First-principles data

- nickel in Fm-3m, (110) face, t_film = 4.9 Å: r2SCAN net spin moment 0.77 μB per atom
- La10ZnAgPb6 in P-31m: r2SCAN electronic density of states near the Fermi level (within about 0.4 eV) 0.973 states/eV per atom, arithmetic mean of the Voigt and Reuss shear moduli 21.98 GPa, Young's modulus E in the Hill approximation 57.19 GPa, Poisson's ratio (Voigt–Reuss–Hill average) 0.301, longitudinal acoustic velocity (polycrystalline average) 3.117 km/s, transverse elastic wave velocity in the polycrystal 1.663 km/s
- In₃Ga₃AlAs₇ in P1, neutral aluminum on the arsenic site (Al_As) (site 5 of 7), supercell size: 28 atoms, reference: pure elements: r2SCAN+SOC (remark: doubtful: it includes the strain energy of another functional's geometry) formation energy E_f 2.70 eV
- TiV₂Mn in Immm, (100) face, t_film = 5.8 Å: BEEF-vdW (remark: doubtful: it includes the strain energy of another functional's geometry) specific surface energy 2.62 J m-2